DFT results

With DD-PBE0 on HSE06 geometries, we obtain for Se replacing O in ZnGaInO4 (P2/m, No. 10) (Ga and Zn ordered in rows, charge +3, spin 1/2, on the O site with 1 Ga and 3 In at a mean 2.15 Å, about C1 symmetry, nucleus: Ga with 4 O at 1.81 to 1.93 Å and 1 Se at 2.63 Å, 2.63 Å from the atom with the most spin) (remark: this charge is never the stable one; the sign means little, as η is near 1) a quadrupole coupling eQVzz/h of ⁶⁹Ga of 31.0 MHz.

Calculations on Fe replacing Ga in GaN (charge -1, spin 2, about Cs symmetry, nucleus: Ga with 4 N at 1.90 to 1.96 Å, 3.19 Å from the atom with the most spin, mean of 2 alike) with HSE yield a quadrupole coupling eQVzz/h of ⁶⁹Ga of -13.5 MHz, a field-gradient asymmetry η of 0.19, a net spin on the atom (in its Voronoi cell) of 0.005 electrons, a net s spin on the atom (in its PAW sphere) of 0.001 electrons, a net p spin on the atom (in its PAW sphere) of 0.001 electrons and a net d spin on the atom (in its PAW sphere) of 0.002 electrons.

Calculations on W on Ga's site in β-Ga2O3 (C2/m) (charge +2, spin 1/2, on the Ga site with 6 O at a mean 2.00 Å, about Cs symmetry, nucleus: Ga with 4 O at 1.82 to 1.89 Å, 3.38 Å from the atom with the most spin, mean of 2 alike) with PBEsol on HSE06 geometries yield a quadrupole coupling eQVzz/h of ⁶⁹Ga of 24.3 MHz and a net spin on the atom (in its Voronoi cell) of 0.008 electrons.